[MS-PBEl] AsP3 (R3m, No. 160), (0001) in-plane biaxial strain of -2.25%: median optical transition energy = 4.676 eV
[GGA-PBEsol] ordered Ga0.8Al0.2Sb (Cm, No. 8) (remark: doubtful: it relaxed to a cell whose proportions differ from the given one's by over 8%): ΔH_f = -0.1 eV atom⁻¹
[HSE] Hf3Fe4Al (R-3m): ΔH_f = 0.1 eV atom⁻¹
[GFN1-xTB (tight binding)] AlB4N5 (I-4), +1.5% uniaxial strain along [001]: atomic volume = 7 Å³ per atom
[r²SCAN+D3(BJ)] Hf4Pt4BiSb3 (Fmm2): ΔH_f = -0.7 eV atom⁻¹
[vdW-DF-cx] Fe2CuCo2NiGa2 (P-4m2): N(E) within ~0.2 eV of E_F = 0.717 states/eV per atom, spin polarization around the Fermi energy = -47.29 %, largest single-site spin moment (m_max) = 2.568 μ_B
[LAK] NiCo (Pm-3m, No. 221) (remark: doubtful: it includes the strain energy of another functional's geometry): ΔH_f = 0.1 eV atom⁻¹
[rev-vdW-DF2] RuSe4 (C2/m), +1.5% biaxial strain in the (001) plane: atomic volume = 22 Å³ per atom
[GGA-PBEsol] Hf3Ta2Co2 (C2/m): N(E) within ~0.2 eV of E_F = 0.813 states/eV per atom
[r²SCAN] K2PdH6 (Fm-3m) (remark: doubtful): hole effective mass (harmonic mean over directions) = 2.700 mₑ
[r²SCAN+D3(BJ)] C3H12InN (R3m) (remark: doubtful: it relaxed to a cell whose proportions differ from the given one's by over 8%): calculated energy gap = 5.4 eV
[r²SCAN] h-Al2Ti, at 1.5 gigapascals: d_max from Ti to its first coordination shell = 2.976 angstrom, volume strain ε_V = -1.240 %